{"formula": "adsorbate-free Ru(0001)", "case": "Si atom (bonded to 2 N and 2 C) of intact adsorbed SiMe2(NMe2)2, coverage 0.99 per nm²", "xc": "RPBE ΔSCF on r²SCAN+rVV10 geometries", "remark": "not checked against measurements; the hole is probably overscreened in this small cell", "core-level Si 2p3/2 binding-energy shift (relative to Si bonded to 2 N and 2 C in gaseous SiMe2(NMe2)2, after adding the adsorbate-free surface's work function) [eV]": 0.88}
{"formula": "methylated amorphous SiO2 (a model of SiOCH), with 2.8 Si-CH3 and 1.4 OH per nm²", "case": "hexafluoroacetylacetone (enol) adsorbed, 1.45 nm² cell", "xc": "r²SCAN+rVV10", "remark": "one patch of a glass that a learned potential made; the slab may have a lower form", "change in the cell's dipole moment on adsorption (positive if its positive end points outward) [e Å]": 0.00, "zero-point energy correction to the adsorption energy [eV]": 0.04, "ΔS_ads (harmonic, 250 °C, 1 bar) [J/(mol K)]": -195}
{"formula": "Cl2 on amorphous InGaZnO4 with 6.9 OH/nm²", "case": "coverage 0.86 per nm², intact", "xc": "rev-vdW-DF2//r²SCAN+rVV10", "remark": "not checked against measurements; one small patch, and a learned potential made the glass; the surface is metastable, as it has a lower form", "E_ads (negative for stable adsorption) [eV]": -0.59}
{"formula": "the Σ11 (110) twist grain boundary in bcc Mo", "xc": "r2SCAN", "remark": "not checked against measurements", "ideal work of separation [J m⁻²]": 4.97}
{"formula": "o-HfO2 (Pca2₁, polar)", "case": "(101) film at +3% biaxial strain, single domain, axis 1 the long one and 3 along the polarization as counted from fluorite", "xc": "LDA", "remark": "not checked against measurements; functionals disagree widely", "piezoelectric stress constant e33 [C/m2]": -1.69}
{"formula": "CHNH on the Al/Ir-terminated (110) surface of IrAl", "xc": "rev-vdW-DF2", "shortest C–Ir bond length between adsorbate and surface [Å]": 2.02, "shortest N–Al bond length between adsorbate and surface [Å]": 1.95, "shortest N–Ir bond length between adsorbate and surface [Å]": 2.25, "C–H bond length in the adsorbate [Å]": 1.10, "C–N bond length in the adsorbate [Å]": 1.38, "N–H bond length in the adsorbate [Å]": 1.03}
{"formula": "AlMe3 adsorbed on fluorinated hexagonal La2O3(0001), with 15.0 F per nm²", "case": "coverage 0.83 per nm², intact", "xc": "rev-vdW-DF2//r²SCAN+rVV10", "remark": "not checked against measurements; one of several forms of this termination; the surface is metastable, as it has a lower form", "adsorption energy relative to ½ Al2Me6 [eV]": -0.70}
{"formula": "amorphous Ga2O3", "case": "Ga atom (with a share of the trapped electrons; neighbours O at 1.89, 1.94 and 1.95 Å; nearest metal Ga at 2.37 Å; 3.26 Å from the defect) at interstitial H (charge -1; as a hydroxyl; nearest metals Ga at 2.4 Å, Ga at 2.7 Å, Ga at 2.8 Å, Ga at 2.9 Å and Ga at 3.1 Å)", "xc": "HSE06 ΔSCF on r²SCAN geometries", "remark": "not checked against measurements; a learned potential made the glass; metals trap two of the electrons, and in HSE06 such forms are almost never as stable as charge +1; without the cell's charged background, about 0.2 eV higher per unit of positive charge", "Ga 2p core-level shift (CLS) from the mean Ga binding energy in the pristine film [eV]": -0.65}